{"formula": "NbZr2O6", "sg": "P-3m1, trigonal", "xc": "MACE-MPA-0 (machine-learned potential)", "VRH shear modulus G [GPa]": 86.59, "Hill-averaged Young's modulus [GPa]": 232.8, "c11 [GPa]": 362.4, "c12 [GPa]": 161.5, "c13 [GPa]": 219.9, "c33 [GPa]": 310.4}
{"formula": "TaRuO4", "sg": "Pmn21, orthorhombic", "xc": "SevenNet-0 (machine-learned potential)", "VRH shear modulus G [GPa]": 58.61, "Hill-averaged Young's modulus [GPa]": 160.7, "Poisson's ratio (Voigt–Reuss–Hill average)": 0.371, "longitudinal sound speed in the polycrystalline material [km/s]": 5.860, "polycrystalline shear wave velocity [km/s]": 2.657, "Debye temperature from elastic constants [K]": 394.7}
{"formula": "WReO6", "sg": "Pmma, orthorhombic", "xc": "DFT-LDA", "VRH shear modulus G [GPa]": 76.17, "Hill-averaged Young's modulus [GPa]": 183.2, "Poisson's ratio (Voigt–Reuss–Hill average)": 0.203}
{"formula": "Ti3Zn5", "sg": "P4/mmm, tetragonal", "xc": "PET-OMat-S (machine-learned potential)", "VRH shear modulus G [GPa]": 47.80, "Hill-averaged Young's modulus [GPa]": 123.3, "c11 [GPa]": 132.0, "c12 [GPa]": 80.43, "c13 [GPa]": 81.80, "c33 [GPa]": 129.5}